compound	theory	remark	mass density [g cm⁻³]	Young's modulus [GPa]	average cation coordination number	mean bond length [Å]	energy of formation from the elements [eV per atom]
40.8Al2O3–32.4ZrO2–26.8MgO glass (mol%)	r²SCAN+rVV10	a learned potential made the glass	3.821	137	5.07	1.940	-3.29
20.9In2O3–39.2HfO2–14.2Ga2O3–25.7SnO2 glass (mol%)	r²SCAN+rVV10	a learned potential made the glass	7.177	120	5.66	2.078	-2.41